First-principles data

We ran r²SCAN on NaTl2 (space group No. 139) and found that its bare conduction-electron plasma energy E_p is 5.75 eV, its unscreened plasma energy (minimum over polarisation directions) is 5.08 eV, its lowest plasmon energy is 9.68 eV, its −ε′/ε″ (633 nm) is 0.35, its opaque-surface solar absorptance α_sol is 31 % and its visible transmittance T_vis at a film thickness of 10 nm is 17 %.
We ran r²SCAN on USc2NbC4 (space group No. 10) and found that its bare conduction-electron plasma energy E_p is 3.15 eV, its unscreened plasma energy (minimum over polarisation directions) is 2.58 eV, its lowest plasmon energy is 19.32 eV, its opaque-surface solar absorptance α_sol is 54 %, its visible transmittance T_vis at a film thickness of 10 nm is 25 % and its spectral width of the indefinite-permittivity range is 0.00 eV.
When Mg5Au4In (space group No. 123) is calculated with r²SCAN, the bare conduction-electron plasma energy E_p is 7.97 eV, the unscreened plasma energy (minimum over polarisation directions) is 6.97 eV, the lowest plasmon energy is 8.60 eV, the −ε′/ε″ (633 nm) is 2.9, the opaque-surface solar absorptance α_sol is 13 % and the visible transmittance T_vis at a film thickness of 10 nm is 26 %.
When Pt5AgP2 (space group Immm) is calculated with r²SCAN, the bare conduction-electron plasma energy E_p is 3.66 eV, the unscreened plasma energy (minimum over polarisation directions) is 3.45 eV, the lowest plasmon energy is 17.33 eV, the opaque-surface solar absorptance α_sol is 45 %, the visible transmittance T_vis at a film thickness of 10 nm is 23 % and the spectral width of the indefinite-permittivity range is 0.00 eV.
We ran r²SCAN on ScPd2Si2 (space group Cmc21) and found that its bare conduction-electron plasma energy E_p is 3.51 eV, its unscreened plasma energy (minimum over polarisation directions) is 3.11 eV, its lowest plasmon energy is 17.54 eV, its −ε′/ε″ (633 nm) is 0.05, its opaque-surface solar absorptance α_sol is 46 % and its visible transmittance T_vis at a film thickness of 10 nm is 30 %.
When La2ZnP4 (space group No. 115) is calculated with r²SCAN, the bare conduction-electron plasma energy E_p is 4.69 eV, the unscreened plasma energy (minimum over polarisation directions) is 0.57 eV, the lowest plasmon energy is 15.05 eV, the opaque-surface solar absorptance α_sol is 51 %, the visible transmittance T_vis at a film thickness of 10 nm is 50 % and the spectral width of the indefinite-permittivity range is 1.28 eV.
When SmOs2B2 (space group No. 70) is calculated with r²SCAN, the bare conduction-electron plasma energy E_p is 2.85 eV, the unscreened plasma energy (minimum over polarisation directions) is 1.91 eV, the lowest plasmon energy is 17.75 eV, the opaque-surface solar absorptance α_sol is 49 %, the visible transmittance T_vis at a film thickness of 10 nm is 21 % and the spectral width of the indefinite-permittivity range is 0.00 eV.
When CuSbTe3 (space group No. 11) is calculated with r2SCAN+rVV10, the bare conduction-electron plasma energy E_p is 3.02 eV, the unscreened plasma energy (minimum over polarisation directions) is 1.60 eV, the lowest plasmon energy is 16.60 eV, the opaque-surface solar absorptance α_sol is 46 %, the visible transmittance T_vis at a film thickness of 10 nm is 20 % and the spectral width of the indefinite-permittivity range is 0.00 eV.
We ran r²SCAN on NiPd4Cu5 (space group No. 123) and found that its bare conduction-electron plasma energy E_p is 5.11 eV, its unscreened plasma energy (minimum over polarisation directions) is 4.92 eV, its −ε′/ε″ (633 nm) is 0.52, its opaque-surface solar absorptance α_sol is 34 %, its visible transmittance T_vis at a film thickness of 10 nm is 25 % and its spectral width of the indefinite-permittivity range is 0.00 eV.
When Y3RuGa3Si2 (space group No. 189) is calculated with r²SCAN, the bare conduction-electron plasma energy E_p is 2.49 eV, the unscreened plasma energy (minimum over polarisation directions) is 2.32 eV, the lowest plasmon energy is 14.96 eV, the opaque-surface solar absorptance α_sol is 50 %, the visible transmittance T_vis at a film thickness of 10 nm is 23 % and the spectral width of the indefinite-permittivity range is 0.00 eV.
We ran r²SCAN on ZrRhIrAl (space group No. 216) and found that its bare conduction-electron plasma energy E_p is 4.19 eV, its lowest plasmon energy is 15.76 eV, its opaque-surface solar absorptance α_sol is 51 %, its visible transmittance T_vis at a film thickness of 10 nm is 35 % and its mean ε2 over 800–2500 nm (interband only, no Drude term) is 22.
When Ba2Pd6CuSi (space group C2/m) is calculated with r²SCAN, the bare conduction-electron plasma energy E_p is 3.29 eV, the unscreened plasma energy (minimum over polarisation directions) is 2.97 eV, the opaque-surface solar absorptance α_sol is 49 %, the visible transmittance T_vis at a film thickness of 10 nm is 25 %, the spectral width of the indefinite-permittivity range is 0.00 eV and the mean ε2 over 800–2500 nm (interband only, no Drude term) is 19.
We ran r²SCAN on La3Mg2Ag4 (space group No. 12) and found that its bare conduction-electron plasma energy E_p is 3.09 eV, its unscreened plasma energy (minimum over polarisation directions) is 2.64 eV, its lowest plasmon energy is 10.53 eV, its −ε′/ε″ (633 nm) is 0.88, its opaque-surface solar absorptance α_sol is 33 % and its visible transmittance T_vis at a film thickness of 10 nm is 37 %.
When CaCuGe (space group No. 194) is calculated with r²SCAN, the bare conduction-electron plasma energy E_p is 4.93 eV, the unscreened plasma energy (minimum over polarisation directions) is 3.44 eV, the lowest plasmon energy is 3.35 eV, the width Δ(ħω) of the transparency band above the plasmon is 0.00 eV, the opaque-surface solar absorptance α_sol is 43 % and the visible transmittance T_vis at a film thickness of 10 nm is 31 %.
When Sc6Ir5In (space group No. 71) is calculated with r²SCAN, the bare conduction-electron plasma energy E_p is 2.36 eV, the unscreened plasma energy (minimum over polarisation directions) is 2.20 eV, the lowest plasmon energy is 13.00 eV, the −ε′/ε″ (633 nm) is 0.58, the opaque-surface solar absorptance α_sol is 39 % and the visible transmittance T_vis at a film thickness of 10 nm is 45 %.
We ran r²SCAN on PtAu2Sn2Bi2 (space group No. 12) and found that its bare conduction-electron plasma energy E_p is 6.36 eV, its unscreened plasma energy (minimum over polarisation directions) is 4.82 eV, its lowest plasmon energy is 10.23 eV, its −ε′/ε″ (633 nm) is 1.0, its opaque-surface solar absorptance α_sol is 23 % and its visible transmittance T_vis at a film thickness of 10 nm is 19 %.
When VNiAl2 (space group P4/mmm) is calculated with r²SCAN, the bare conduction-electron plasma energy E_p is 3.11 eV, the lowest plasmon energy is 18.16 eV, the opaque-surface solar absorptance α_sol is 49 %, the visible transmittance T_vis at a film thickness of 10 nm is 23 %, the spectral width of the indefinite-permittivity range is 0.00 eV and the mean ε2 over 800–2500 nm (interband only, no Drude term) is 26.
When TiCo3Ga2 (space group No. 123) is calculated with r²SCAN, the bare conduction-electron plasma energy E_p is 3.72 eV, the unscreened plasma energy (minimum over polarisation directions) is 1.20 eV, the lowest plasmon energy is 16.73 eV, the opaque-surface solar absorptance α_sol is 49 %, the visible transmittance T_vis at a film thickness of 10 nm is 21 % and the spectral width of the indefinite-permittivity range is 0.23 eV.
When TiVAl (space group No. 194) is calculated with r²SCAN, the bare conduction-electron plasma energy E_p is 1.05 eV, the lowest plasmon energy is 17.25 eV, the opaque-surface solar absorptance α_sol is 45 %, the visible transmittance T_vis at a film thickness of 10 nm is 16 %, the spectral width of the indefinite-permittivity range is 0.00 eV and the mean ε2 over 800–2500 nm (interband only, no Drude term) is 26.
We ran r2SCAN+rVV10 on rock-salt LaS and found that its bare conduction-electron plasma energy E_p is 5.89 eV, its lowest plasmon energy is 11.83 eV, its −ε′/ε″ (633 nm) is 1.7, its opaque-surface solar absorptance α_sol is 36 %, its visible transmittance T_vis at a film thickness of 10 nm is 79 % and its mean ε2 over 800–2500 nm (interband only, no Drude term) is 3.5.
We ran r²SCAN on CaRh6Se8 (space group No. 148) and found that its bare conduction-electron plasma energy E_p is 1.73 eV, its unscreened plasma energy (minimum over polarisation directions) is 1.53 eV, its lowest plasmon energy is 19.71 eV, its opaque-surface solar absorptance α_sol is 51 %, its visible transmittance T_vis at a film thickness of 10 nm is 29 % and its spectral width of the indefinite-permittivity range is 0.00 eV.
When ZrCuSi2 (space group No. 139) is calculated with r²SCAN, the bare conduction-electron plasma energy E_p is 4.27 eV, the unscreened plasma energy (minimum over polarisation directions) is 2.89 eV, the lowest plasmon energy is 18.00 eV, the opaque-surface solar absorptance α_sol is 43 %, the visible transmittance T_vis at a film thickness of 10 nm is 21 % and the spectral width of the indefinite-permittivity range is 0.00 eV.
We ran r²SCAN on Bi5Rh2O12 (space group No. 12) and found that its bare conduction-electron plasma energy E_p is 1.39 eV, its unscreened plasma energy (minimum over polarisation directions) is 0.78 eV, its lowest plasmon energy is 1.60 eV, its width Δ(ħω) of the transparency band above the plasmon is 0.00 eV, its opaque-surface solar absorptance α_sol is 72 % and its visible transmittance T_vis at a film thickness of 10 nm is 78 %.
We ran r²SCAN on CaLaPt2As2 (space group No. 164) and found that its bare conduction-electron plasma energy E_p is 3.77 eV, its unscreened plasma energy (minimum over polarisation directions) is 0.85 eV, its lowest plasmon energy is 13.94 eV, its −ε′/ε″ (633 nm) is 0.04, its opaque-surface solar absorptance α_sol is 52 % and its visible transmittance T_vis at a film thickness of 10 nm is 46 %.